{"formula": "the gas-phase dissociation MnCp(CO)2(NCMe) → MnCp(CO)(NCMe) + CO", "case": "NCMe: acetonitrile", "xc": "r2SCAN-D4//ωB97X-D3(BJ)", "remark": "not checked against measurements; the double hybrid and the other functionals disagree; a ground state's spin is unsure", "D_0 [eV]": 2.06}
{"formula": "Ni(CH2CHCH) adsorbed on Al/Ni-terminated NiAl(110) precovered with 6.4 Al(CH3) per nm²", "case": "0.94 nm² cell", "xc": "rev-vdW-DF2", "remark": "the layer rearranges into a higher form than its reference, and a lower one may exist; an adsorbed state may be short-lived", "net Bader charge of the adsorbate [e]": -2.51, "work function shift upon adsorption [eV]": 0.14}
{"formula": "amorphous In-Ga-Zn-O (In:Ga:Zn = 1:1:4)", "case": "O vacancy (charge +2)", "xc": "r2SCAN", "remark": "not checked against measurements; a learned potential made the glass; with the core hole its sign may differ; some sites include a lasting rearrangement of the glass", "1σ spread of the initial-state O 1s core-level shift over 24 defect sites, each averaged over all O within 4 Å of the defect, referenced to the same atoms without the defect [eV]": 0.13}
{"formula": "5-fold site on the ScF3(100) surface", "case": "ligand transfer F* + AlCl(CH3)2 → CH3* + AlFCl(CH3), which hands CH3 to a top Sc atom (originally bonded to 5 F; already with 2 CH3 in place of as many F), periodic surface cell, 1.62 nm² in area", "xc": "RPBE//r2SCAN+rVV10", "remark": "r2SCAN+rVV10 missed its lab check on barriers; a lower path may exist", "energy barrier from the adsorbed state [eV]": 2.09, "transition state energy with respect to the separated reactants [eV]": 1.11}
{"formula": "(101) face of α-cristobalite (SiO2) bearing 4.9 single silanols (≡Si–OH) per square nanometre", "case": "reaction O-H* + GeCl4 + H2O → O-GeCl3* + HCl + H2O (first ligand exchange), simulation box cross-sectional area: 1.63 nm2", "xc": "HSE06-D3(BJ)//r2SCAN+rVV10", "remark": "r2SCAN+rVV10 missed its lab check on barriers; a higher saddle may lie on the way; a lower path may exist", "reaction barrier with respect to the adsorbed initial state [eV]": 0.75, "TS energy relative to isolated reactants [eV]": -0.54, "reverse energy barrier starting from an intermediate [eV]": 0.37, "overall energy barrier including desorption (largest rise from any state to a subsequent one) [eV]": 1.28}
{"formula": "Co at the Σ9 (221)[1-10] symmetric tilt boundary in face-centred cubic Ir", "case": "Ir-site substitution, solute areal density 4.51 nm⁻²", "xc": "r2SCAN + Landauer transport", "remark": "this method missed its lab check on pure metals' clean boundaries; the functionals differ widely on the added resistance; what a magnetic solute adds depends strongly on the functional; may not be converged", "change in specific resistance relative to the clean grain boundary [fΩ m²]": 0.228, "area-specific resistance [fΩ m²]": 0.863, "mean probability of electron backscattering at the interface [%]": 62.8, "Landauer conductance per unit area [×10¹⁵ S/m²]": 0.7277}
{"formula": "AlN", "case": "Li(Al)-Li(Al), ground-state structure at each charge state q", "xc": "HSE06", "remark": "the pair may not be bound; not checked against measurements", "trace of the relaxation volume tensor for q = -3, EF at the VBM [Å³]": 8.2, "charge-state -3 relaxation volume, Fermi level pinned to the conduction band edge [Å³]": -12.8, "change in formation energy per unit tensile biaxial strain in the (001) plane for charge state -3 with the Fermi level at the valence band maximum [meV/%]": -543, "strain derivative of the defect formation energy for uniaxial stress along [100] (tensile strain positive), charge state -3, EF at the VBM, minimum over defect orientations [meV/%]": -196, "max ∂E_form/∂ε for [100] uniaxial stress, tension positive, maximum taken over orientations, charge state q = -3, εF = VBM [meV/%]": -192}
{"formula": "bromellite (BeO)", "case": "Fe(i)", "xc": "DD-RSH-CAM", "remark": "a lower state may be missing; a further charge may be stable; the guest may have taken a host atom's site; this method missed its lab check", "most positive stable charge [e]": 3}
{"formula": "an extra Li atom in amorphous GeSe", "case": "Fermi level at mid-gap", "xc": "HSE06 on r2SCAN geometries", "remark": "not checked against measurements; a learned potential made the glass", "equilibrium charge state [e]": 1}
{"formula": "GaN", "case": "Fe(Ga)-F(i), total magnetic moment 3 μB for q = +1 and 4 μB for q = 0, metastable configuration at q = +1", "xc": "r2SCAN", "remark": "the same atoms are lower as another defect; the pair isn't bound at some charges; one charge would lose its carrier to a band; such barriers missed their lab check, and real ones can be far lower", "classical hole capture barrier at charge 0 from the configuration coordinate diagram [eV]": 0.09}
{"formula": "NiSi2", "sg": "Fm-3m, #225", "case": "suspended (111)-oriented film, 1.24 nm in thickness,, 12-atomic-layer slab, Si-terminated on both sides, unrelaxed spacing of 0.78 Å to the subsurface Ni layer, ordered N adlayer (8 atoms/nm²) on the top surface, T = 300 K, transport along [10-1], projected onto atomic spheres", "xc": "r2SCAN", "remark": "the adsorbed layer is unstable against desorbing as molecules", "G_ads/G_total (ballistic, adsorbed N) [%]": 11.7, "ballistic conductance projected onto layer 1 from the top (Si), normalised to the total [%]": 4.5, "ballistic conductance projected onto layer 2 from the top (Ni), normalised to the total [%]": 16.1, "ballistic conductance projected onto layer 3 from the top (Si), normalised to the total [%]": 3.9, "ballistic conductance projected onto layer 4 from the top (Si), normalised to the total [%]": 3.2, "ballistic conductance projected onto layer 5 from the top (Ni), normalised to the total [%]": 10.4}
{"formula": "gas-phase ligand exchange SiH2I2 + Si(CH3)3(N(CH3)2) → SiHI2N(CH3)2 + SiH(CH3)3", "xc": "CCSD(T)//ωB97X-D3(BJ)", "remark": "not checked against measurements", "ΔrH(298 K) [kJ mol⁻¹]": -18.1}
{"formula": "Ti(CH3)3Br···Al(CH3)2Br product complex formed by gas-phase ligand exchange between Ti(CH3)2Br2 and Al(CH3)3", "case": "calculated as a singlet", "xc": "PBE0-D3(BJ)//ωB97X-D3(BJ)", "remark": "not checked against measurements", "enthalpy relative to the separated reactants at 298 K [kJ mol⁻¹]": -51.4}
{"formula": "Mo3Si", "sg": "Pm-3n, #223", "case": "B hopping between interstitial positions, highest-energy TS for 3D migration, B coordination: 1 Si + 4 Mo", "xc": "r2SCAN", "q_Bader(B) [e]": -1.05, "Bader atomic volume of boron [Å³]": 9.3}
{"formula": "Cl/Si0.5Ge0.5(100)-(2×1) at a coverage of 1 Cl per dimer atom", "case": "one impact of a neutral 50 eV Ar atom, θin = 0°, aimed 0.1 Å from the topmost atom, here Cl, along a line 0.10 Å from Cl 2.0 Å above the top and 0.75 Å from Ge in the top level, surface at 0 K, depth below the host's top atom, negative if above", "xc": "r2SCAN molecular dynamics", "remark": "one trajectory, not a mean", "ΔE_pot(t = 0.8 fs) [eV]": -0.01, "ΔE_pot(t = 5 fs) [eV]": 0.07, "ΔE_pot(t = 9.2 fs) [eV]": 1.06, "ΔE_pot(t = 13.5 fs) [eV]": 7.47, "ΔE_pot(t = 18.8 fs) [eV]": 26.58, "ΔE_pot(t = 20 fs) [eV]": 25.56}
{"formula": "amorphous In-Ga-Zn oxide (In:Ga:Zn = 1:3:6)", "case": "Zn atom (bonded to 4 O; 3.73 Å from the defect) at an O vacancy (charge 0; the missing O was bonded to 1 Ga and 2 Zn; nearest metals Zn at 1.3 Å, Ga at 1.6 Å, Ga at 2.8 Å, Zn at 2.9 Å and Zn at 3.4 Å)", "xc": "r2SCAN", "remark": "not checked against measurements; a learned potential made the glass; with the core hole its sign may differ", "Zn 1s binding energy shift in the initial-state approximation, relative to the Zn mean in the pristine film [eV]": -0.03, "initial-state Zn 1s core-level shift (CLS) from the same atom's binding energy in the pristine structure [eV]": -0.20}
{"formula": "bare Cu(111)", "case": "Mo atom (bonded to 4 N) of intact adsorbed Mo(NtBu)2(NMe2)2, coverage 0.67 per nm²", "xc": "PBEsol ΔSCF on r2SCAN+rVV10 geometries", "remark": "its lab check passed, but had no case like this; its calibration, in a metal, may not carry over; less sure for a transition metal in a compound", "Mo 3d5/2 core-level binding energy relative to EF (calibrated against one experimental peak) [eV]": 229.61}
{"formula": "1 ML H(fcc)/Ru(0001)", "case": "N atom (in C12H31MoN4, which has no bond to the surface; bonded to C and Mo; one of 2 alike) of reacted Mo(NtBu)2(NMe2)2 (turned into C12H31MoN4 (with H from the slab, with no bond to the surface)), coverage 0.63 × 10¹⁴ cm⁻²", "xc": "PBEsol ΔSCF on r2SCAN+rVV10 geometries", "remark": "its lab check passed, but had no case like this; other products may be lower; a charge-transfer final state, so the main line may lie higher", "N 1s core-level binding energy relative to EF (calibrated against one experimental peak) [eV]": 397.82}
{"formula": "hydroxylated α-Al2O3(0001) (15.3 bridging OH/nm²)", "case": "band of the O-H stretch of hydrogen-bonded OH bonded to two Al (one mode per cell) at the reacting site before the step Ru(dmbd)(CO)3 → Ru(dmbd)(CO)2* + CO (dmbd = 2,3-dimethylbutadiene), computational cell 1.4 nm² in area", "xc": "rev-vdW-DF2", "average bond length for the stretching mode [Å]": 0.986}
{"formula": "MgO", "case": "Nb(Mg), charge +1, spin 1, about D4h symmetry, nucleus: Nb with 6 O at 2.11 to 2.18 Å, part of the defect and with the most spin", "xc": "r2SCAN on HSE06 geometries", "net spin within the atom's Voronoi cell [electrons]": 1.489}
{"formula": "amorphous In-Zn oxide (In:Zn = 1:3)", "case": "O atom (of a hydroxyl; neighbours Zn at 2.01 Å (which has 4 O), Zn at 2.01 Å (5 O), Zn at 2.04 Å (4 O); H at 0.971 Å; 0.97 Å from the defect) at interstitial H (charge +1; as a hydroxyl; nearest metals Zn at 2.2 Å, Zn at 2.3 Å, Zn at 2.5 Å, Zn at 2.7 Å and Zn at 2.7 Å), 1 eV broadening, energy scale calibrated to ZnO's measured peak", "xc": "r2SCAN with half a core hole", "remark": "such values missed their lab check; a learned potential made the glass", "rising-edge energy at 0.25 Mb in the O K-edge absorption spectrum [eV]": 533.98, "absorption-weighted mean photon energy ⟨E⟩ at the O K edge from 528 to 548 eV [eV]": 540.33, "photon energy of the 1st of 4 absorption maxima at the oxygen K edge [eV]": 536.2, "O K-edge NEXAFS peak energy (2nd peak out of 4) [eV]": 538.3, "hν at O K-edge XAS peak 3 of 4 [eV]": 540.6, "location of the 4th of 4 maxima in the O K-edge absorption cross-section [eV]": 545.3}
{"formula": "TaSi2", "sg": "P6_222, #180", "case": "Y solute, element-rich limits at μi = μi(pure element) or where a vacancy formation energy reaches zero, other compounds neglected", "xc": "RPBE on r2SCAN geometries", "remark": "the same calculation in r2SCAN missed its lab check; this route is in doubt", "equilibrium activation energy for diffusion by the Ta vacancy mechanism, relative to its most stable site (Ta-rich limit) [eV]": 8.26, "equilibrium activation energy Q for diffusion via Ta vacancies in the Si-rich limit, measured from its lowest-energy site [eV]": 6.93}
{"formula": "GaAl3P4", "sg": "P-43m, #215", "case": "Sn(P), chemically ordered alloy", "xc": "r2SCAN with HSE06 band edges + a polaron self-interaction correction", "remark": "may be too deep; a charge may not be stable; this method missed its lab check", "acceptor ionization energy (-/0) [eV]": 1.13, "E_CBM - E(-/0) [eV]": 1.18}
{"formula": "reaction Hf(N(CH3)2)4* + H* → Hf(N(CH3)2)3* + HN(CH3)2* on Hf/N-terminated HfN(100)", "xc": "harmonic transition-state theory on optB88-vdW//rev-vdW-DF2", "remark": "the same calculation in rev-vdW-DF2 missed its lab check on barriers; the saddle is only one stage's, and another may be higher; a lower minimum lies just before the saddle; DFT didn't follow the whole path", "common logarithm of the rate constant of the forward reaction in s⁻¹ per site, at 200 °C and unit coverages": -7.2, "common logarithm of the rate constant of the forward reaction in s⁻¹ per site, at 300 °C and unit coverages": -3.8, "common logarithm of the rate constant of the forward reaction in s⁻¹ per site, at 400 °C and unit coverages": -1.5}
{"formula": "Si", "case": "Pt(Si)-Li(i), ground-state structure at each charge state q", "xc": "DD-r2SCAN", "remark": "the spin is unsure", "E(0/+) - E_VBM [eV]": 0.49, "linear pressure coefficient of ε(+1/0) − E_VBM [meV/GPa]": 3, "d(EC − ET)/dp, +1/0 level [meV/GPa]": -20}
{"formula": "amorphous In-Ga-O with In:Ga = 3:1", "case": "O atom (neighbours Ga at 1.89 Å (which has 4 O), Ga at 1.99 Å (5 O), In at 2.20 Å (6 O), In at 2.31 Å (7 O); 2.47 Å from the defect) at interstitial H (charge -1; as H on metal; nearest metals Ga at 1.7 Å, In at 2.0 Å, Ga at 2.6 Å, In at 3.6 Å and Ga at 3.7 Å)", "xc": "r2SCAN", "remark": "such values missed their lab check; a learned potential made the glass; usually not the lowest form at this charge", "¹⁷O quadrupolar coupling constant C_Q [MHz]": -1.90, "EFG asymmetry parameter η": 0.74}
{"formula": "ZrO2:(Ge,Ce) in the polar Pca2₁ phase, on 6.25% and 6.25% of cation sites respectively", "case": "fully relaxed Zr28Ge2Ce2O64 supercell, one special quasi-random structure", "xc": "PBEsol", "remark": "not checked against measurements", "a-axis lattice constant [Å]": 5.290, "cell parameter b [Å]": 5.068, "c lattice parameter [Å]": 5.082}
{"formula": "beta-Si3N4", "sg": "P6_3/m, #176", "case": "Ir(i), charge +2, spin 1/2, about Ci symmetry, nucleus: Si with 4 N at 1.71 to 1.78 Å, 2.8 Å from the atom with the most spin, mean of 2 alike", "xc": "PBEsol on HSE06 geometries", "net spin within the atom's Voronoi cell [electrons]": 0.000}
{"formula": "gas-phase dissociation RhCp(vtms)(CO)⁻ → RhCp(vtms)⁻ (rearranged) + CO", "case": "vtms: vinyltrimethylsilane", "xc": "ωB97M-V//ωB97X-D3(BJ)", "remark": "not checked against measurements; far from the other functionals", "0 K dissociation energy [eV]": 0.83}
{"formula": "hydroxylated wurtzite ZnO(0001) (5.6 bridging OH/nm²)", "case": "surface Zn atom (bonded to 4 O, and to Cl of the adsorbate; 1.0 Å below the adsorbate-free surface's top heavy atom) beside intact adsorbed BCl3, coverage 0.92 × 10¹⁴ cm⁻²", "xc": "r2SCAN ΔSCF on r2SCAN+rVV10 geometries", "remark": "its lab check passed, but had no case like this; the slab has an unscreened polarization field; at best metastable, as a reacted form is lower; a bond of the surface opens", "final-state relaxation term in BE(Zn 2p3/2) − BE(substrate Zn 2p3/2) [eV]": 0.40}
{"formula": "zinc-blende SiC (3C, F-43m) with 3.12% V substitution on the Si sublattice (1.5×10²¹ dopants/cm³)", "case": "neutral dopants in a periodic supercell, lattice constants fixed at the undoped r2SCAN values, -42m site symmetry, without SOC", "xc": "LAK on r2SCAN geometries", "remark": "not checked against measurements; another form is close in energy, and other methods may prefer it", "majority-channel V d-level centroid in the conduction band, E − E_VBM [eV]": 3.28, "Ed,min − EV for the majority-spin V d level in the conduction band [eV]": 2.59, "upper edge of the majority-spin V d band in the conduction band, above the VBM [eV]": 4.39, "occupancy of the majority-spin V d-like state in the CB [%]": 0.0, "V character of the majority spin V d-derived conduction-band level [%]": 49}
{"formula": "bixbyite In2O3", "sg": "Ia-3, #206", "case": "N(i), total spin moment of 2 μB in the +1 charge state and 1 μB in the 0 charge state", "xc": "HSE06", "remark": "from an extrapolated curve; such values missed their lab check", "Franck–Condon relaxation energy in charge state 0 after a vertical transition from charge state +1 [eV]": 1.27, "electron–phonon coupling strength (Huang–Rhys factor) in charge state 0, from the geometry of charge state +1": 31}